First-principles data

SiOCH, modeled as methylated amorphous SiO2 with 2.8 Si-CH3 and 1.4 OH per nm², reaction [C4H12NSi]* + Ru(C6H6)(chd) → [C4H12NSi]Ru(C6H6)* + chd (Ru(C6H6)(chd) = (benzene)(1,3-cyclohexadiene)ruthenium) at a full inhibitor layer of bis(dimethylamino)dimethylsilane (bound by SiMe2(NMe2)2 + H* → SiC4H12N* + C2H7N; 0.7 per nm²), 1.45 nm² periodic slab, gas held at 10 Pa | transition-state theory on optB88-vdW//r2SCAN+rVV10 (remark: not checked against measurements; from a constrained structure, not a true saddle; one patch of a glass that a learned potential made; the products lie above the transition state; the slab may have a lower form; with estimated vibrations) | log10 of the net rate per site in s⁻¹, ignoring competing reactions (150 °C): -20.9 | log10 of the net rate per site in s⁻¹, ignoring competing reactions (250 °C): -17.2